First-principles data

Formula & Space group & Theory & Result \\
\hline
calcium zirconium platinum silicide Ca2ZrPt3Si4 & P-4m2 & DFT (r2SCAN) & D(EF) with spin-orbit interaction 0.35 per eV per atom; cohesive energy per atom with spin-orbit coupling (SOC) 5.31 eV/atom \\
intermetallic BaPd6Sn4 & P-6m2 & DFT (r2SCAN) & elastic stiffness C11 143 GPa; elastic stiffness C12 107 GPa; elastic stiffness C13 85.5 GPa; elastic stiffness C33 138 GPa; elastic stiffness C44 28.0 GPa \\
TaP2 & C2/m & DFT (r2SCAN) & cell volume per atom 16 Å³ per atom \\
ThV2O6(SeO3) & Pbcm & DFT (r2SCAN) & E_f -2.5 eV/atom \\